Simulation summary

vdW-DF3-opt2 gives Er2Cl3 in C2/m, No. 12 a formation energy of -2.03 eV per atom.
DFT (PBE) predicts that KLiSe in P4/nmm has a formation energy of -1.23 eV per atom.
hybrid DFT (HSE06) gives Sr2VWO6 in I4/m, No. 87 a formation energy of -2.76 eV per atom.
r2SCAN+rVV10 predicts that SrCuAlS3 in Cmcm, No. 63 has a formation energy of -1.34 eV per atom.
r2SCAN+rVV10 gives Ca5Sn3 in P6_3/mcm, No. 193 a formation energy of -0.73 eV per atom.
r2SCAN+rVV10 predicts that PbBi2O4Br2 in C2/c has a formation energy of -1.08 eV per atom.
DFT (PBE) predicts that Ta2OsIrSi2 in P2_1/m, No. 11 has a formation energy of -0.68 eV per atom.
DFT (r2SCAN) predicts that ZnSiO3 in Cc, No. 9 (NM calculation) has a formation energy of -2.39 eV per atom. As measured, ZnSiO3 (phase not stated) has a formation enthalpy of -1260 kJ/mol (298 K).